DFT results

transition state of the gas-phase silylation Ru(EtCp)2 + SiH4 → Ru(EtCp)(SiH3) + EtCpH, singlet path, step 1 of 2; EtCpH: 1-ethylcyclopentadiene | ωB97X-D3(BJ) | d(H–C) for the bond formed by the reaction: 2.81 angstrom | Mayer bond order of the H–C bond formed in the reaction: 0.00